DFT results

Calculations on intermetallic Ag2CuAl9 (P4/mmm, no. 123) with EAM (force field) yield a G_Hill of 31.42 GPa, a polycrystalline Young's modulus (Hill) of 85.28 GPa, a stiffness matrix element C11 of 134.5 GPa, a stiffness matrix element C12 of 85.97 GPa, a stiffness matrix element C13 of 83.05 GPa and a stiffness matrix element C33 of 123.3 GPa.
Calculations on thallium telluride (Tl2Te5) (I4/m, no. 87) with rev-vdW-DF2 yield a G_Hill of 12.64 GPa, a polycrystalline Young's modulus (Hill) of 31.22 GPa, a stiffness matrix element C11 of 38.31 GPa, a stiffness matrix element C12 of 8.75 GPa, a stiffness matrix element C13 of 10.18 GPa and a stiffness matrix element C33 of 42.34 GPa.
With SevenNet-0 (machine-learned potential), we obtain for SnGeO2Te2 (Cmmm, no. 65) a G_Hill of 24.25 GPa and a polycrystalline Young's modulus (Hill) of 64.69 GPa.
With PBEsol, we obtain for HfSF2 (P4/mmm) a G_Hill of 47.23 GPa, a polycrystalline Young's modulus (Hill) of 122.5 GPa, a stiffness matrix element C11 of 249.3 GPa, a stiffness matrix element C12 of 10.86 GPa and a stiffness matrix element C13 of 13.94 GPa.
Calculations on scandium orthotantalate (ScTaO4) (Cmmm, no. 65) with MACE-MPA-0 (machine-learned potential) yield a G_Hill of 89.83 GPa and a polycrystalline Young's modulus (Hill) of 232.3 GPa.
With PET-OMat-S (machine-learned potential), we obtain for cadmium manganese sulfide (Cd3MnS4) (Amm2, no. 38) a G_Hill of 16.01 GPa, a polycrystalline Young's modulus (Hill) of 43.74 GPa, a ν_H of 0.366, a speed of sound (longitudinal, polycrystalline) of 4.188 km/s, a S-wave velocity of the polycrystalline material of 1.926 km/s and a θ_D from elastic constants of 220.9 K.
Calculations on potassium yttrium sulfide (KYS2) (R-3m, no. 166) with PET-MAD-S 1.6+D3(BJ) (machine-learned potential) yield a G_Hill of 32.74 GPa, a polycrystalline Young's modulus (Hill) of 80.11 GPa, a stiffness matrix element C11 of 101.0 GPa, a stiffness matrix element C12 of 23.82 GPa, a stiffness matrix element C13 of 26.85 GPa and a stiffness matrix element C33 of 79.52 GPa.
With PET-OMat-S (machine-learned potential), we obtain for AlNb3C2N2 (Cm, no. 8) a G_Hill of 108.2 GPa, a polycrystalline Young's modulus (Hill) of 282.9 GPa, a ν_H of 0.307, a speed of sound (longitudinal, polycrystalline) of 7.608 km/s, a S-wave velocity of the polycrystalline material of 4.011 km/s and a θ_D from elastic constants of 599.6 K.
Calculations on cesium silver scandium fluoride (Cs2AgScF6) (Fm-3m, no. 225) (in the Cs2AgGaF6 lattice) with PBEsol yield a G_Hill of 17.34 GPa, a polycrystalline Young's modulus (Hill) of 47.89 GPa, a stiffness matrix element C11 of 97.84 GPa, a stiffness matrix element C12 of 51.62 GPa and a stiffness matrix element C44 of 14.29 GPa.
Calculations on Cd7HgSe8 (Cm) with Stillinger-Weber (force field) yield a G_Hill of 29.52 GPa and a polycrystalline Young's modulus (Hill) of 74.75 GPa.
Calculations on CrMo2N3 (P-3m1) with MACE-MPA-0 (machine-learned potential) yield a G_Hill of 191.4 GPa, a polycrystalline Young's modulus (Hill) of 497.2 GPa, a stiffness matrix element C11 of 635.6 GPa, a stiffness matrix element C12 of 277.0 GPa, a stiffness matrix element C13 of 282.2 GPa and a stiffness matrix element C33 of 765.3 GPa.
With PET-OMat-S (machine-learned potential), we obtain for MgCu3O4 (P3m1) a G_Hill of 27.04 GPa, a polycrystalline Young's modulus (Hill) of 75.88 GPa, a stiffness matrix element C11 of 170.8 GPa, a stiffness matrix element C12 of 115.8 GPa, a stiffness matrix element C13 of 102.8 GPa and a stiffness matrix element C33 of 192.6 GPa.